Simulation summary

With r²SCAN+SOC, we obtain for the (001) tetragonal Ir4LaB4 surface in P4_2/n (4.0 Å thick film) a density of electronic states g(E) within roughly 0.2 eV on either side of the Fermi level of 0.395 states/eV per atom.
Calculations on tetragonal GaNiZr4 in P4/mcc with DFT (PBEsol) (remark: without LO-TO splitting) yield a maximum zone-center phonon frequency (no LO-TO splitting) of 242 1/cm.
With r2SCAN meta-GGA, we obtain for tetragonal NiTi3 in P4/mmm a density of electronic states g(E) within roughly 0.4 eV on either side of the Fermi level of 1.127 states/eV per atom.
Calculations on Y2N in I41/amd with DFT-LDA yield a density of electronic states g(E) within roughly 0.4 eV on either side of the Fermi level of 0.884 states/eV per atom.
Calculations on tetragonal Au4Pd2Ca in I4/mmm with r2SCAN meta-GGA yield a theoretical E_gap of 0.00 eV.
With DFT-LDA, we obtain for the (100) orthorhombic CuNaF3 surface in Pnma (11.1 Å thick film) a maximum atom-resolved spin moment of 0.000 μB.
Calculations on orthorhombic Cu3BaO4 in Cmmm with r²SCAN+D4 yield a maximum atom-resolved spin moment of 0.567 μB.
With r²SCAN+SOC, we obtain for the (110) tetragonal Rh4MoZr5 surface in P4/mmm (7.0 Å thick film) a density of electronic states g(E) within roughly 0.2 eV on either side of the Fermi level of 0.769 states/eV per atom.
With PET-OMat-S (machine-learned potential), we obtain for Yb2GdIn3 in P-3m1 (remark: doubtful: the cell and its end members may not have kept one structure) a ΔE_mix vs. Pm-3m YbIn and Pm-3m GdIn of 1.075 meV atom⁻¹.
With BEEF-vdW, we obtain for Pb substituting for Ga in Li2InGaSe4 in I-4 (1 in 5) a cell spin magnetic moment of 0.999 μB and a maximum atom-resolved spin moment of 0.125 μB.
Calculations on the (10-10) rhombohedral CuCs5As2 surface in R-3m (8.8 Å thick film) with HSE12s yield an electron work function of 1.55 eV.
Calculations on Hf2FePdCu2Al2 in Pmm2 with r²SCAN+rVV10 yield a density of electronic states g(E) within roughly 0.4 eV on either side of the Fermi level of 0.430 states/eV per atom and a maximum atom-resolved spin moment of 1.961 μB.
With HSE06 hybrid DFT, we obtain for the (11-20) surface of Ir2Co3Ag in P3m1 (6.6 Å film) a theoretical E_gap of 0.00 eV.
With HSE06 hybrid DFT, we obtain for rhombohedral Bi4Ir4Te3S in R3 a V/N of 22.3 Å3/atom.
Calculations on V(Eu)^0 in cubic HgEu in Pm-3m (32 atoms/cell) with DFT (PBEsol) yield a degree of spin polarisation around E_F of 79.02 %, a cell spin magnetic moment of 105.5 μB and a maximum atom-resolved spin moment of 6.851 μB.
Calculations on Sb substituting for Ti in TiAl2 in I41/amd (1 in 8) with r2SCAN meta-GGA yield a substitutional energy of 2.96 eV.
Calculations on trigonal Ga2Ir2LaSr in P-3m1 with vdW-DF yield a density of electronic states g(E) within roughly 0.4 eV on either side of the Fermi level of 0.584 states/eV per atom.
Calculations on the (101) surface of Ta4VMo in P4/mmm (12.1 Å film) with PET-MAD-S 1.6 (machine-learned potential) yield a specific surface energy of 3.09 J/m^2.
With DFT (PBEsol), we obtain for Ga(Y)^0 in trigonal GaZnCuY3Mg3 in P3 (27 atoms/cell) a density of electronic states g(E) within roughly 0.4 eV on either side of the Fermi level of 0.692 states/eV per atom.
Calculations on a neutral Na vacancy (site 2 of 2) in Na2PbMnBr6 in R3 (30-atom cell, from the pure elements) with r2SCAN meta-GGA yield a formation energy E_f of 3.90 eV.
Calculations on Y(In)^0 in trigonal In3NiY3Si2 in P31m (relative to the pure elements, supercell of 27 atoms) with PET-OMAD-S (machine-learned potential) yield a formation energy E_f of 0.15 eV.
With DFT (PBEsol), we obtain for monoclinic Co2CdMgLi4N4 in Pm (remark: not the ground state; doubtful: it relaxed to a cell whose proportions differ from the given one's by over 8%) a density of electronic states g(E) within roughly 0.4 eV on either side of the Fermi level of 0.438 states/eV per atom, a degree of spin polarisation around E_F of -24.59 %, a highest Γ-point phonon frequency of the simulation cell of 601.6 1/cm, a maximum atom-resolved spin moment of 1.827 μB and a ΔE_mix vs. R3m Li2MgCoN2 and R3m Li2CdCoN2 of 67.39 meV atom⁻¹.
Calculations on P(Rh)^0 (site 2 of 2) in trigonal Rh2LaP2 in P3_221 (30 atoms/cell) with r2SCAN meta-GGA yield a mean outward NN displacement Δr around the defect of -0.051 Å and a largest atomic shift in the host crystal of 0.144 Å.
Calculations on Ti substituting for Ta (next to 5 Si, 2 Ta and 8 V) in Ta3NbV6Si6 in Amm2 (1 in 6) with HSE06 hybrid DFT yield a density of electronic states g(E) within roughly 0.4 eV on either side of the Fermi level of 0.422 states/eV per atom.
With HSE06 hybrid DFT, we obtain for Y6RuRh5 in Cmmm (remark: doubtful: it includes the strain energy of another functional's geometry) a ΔH_f of -0.96 eV per atom.
With HSEsol, we obtain for the (001) surface of NbNi2 in I4/mmm (11.7 Å film) a theoretical E_gap of 0.00 eV.
Calculations on Au substituting for Ru (site 5 of 5) in RuIr in Cm (1 in 15) with DFT-LDA yield a density of electronic states g(E) within roughly 0.4 eV on either side of the Fermi level of 0.976 states/eV per atom.
With MEAM (force field), we obtain for the (110) tetragonal Ni2Fe3Mn surface in P4mm (6.0 Å thick film) a specific surface energy of 1.95 J/m^2.
Calculations on Ag substituting for Cu (site 1 of 3) in Ca3Cu4 in R-3 (1 in 16) with DFT (PBEsol) yield an a-axis lattice constant of 13.57 Å, a c of 5.374 Å, a mean dopant-site bond length (CN = 8) of 2.884 Å and a change in cell volume per atom of 1.116 %.
With DFT (PBEsol), we obtain for orthorhombic MgCaSrP2 in Cmc2_1 a bulk modulus of 48 GPa.
Calculations on the (11-20) hexagonal SnNiMn surface in P6_3/mmc (8.6 Å thick film) with PET-OMat-S (machine-learned potential) yield a specific surface energy of 1.11 J/m^2.
With HSE06 hybrid DFT, we obtain for V(Sr)^0 (11-fold site) in orthorhombic SrGe2 in Pnma (24 atoms/cell) a theoretical maximum gap around the Fermi energy of 0.427 eV and a theoretical energy gap between occupied and unoccupied states of 0.427 eV.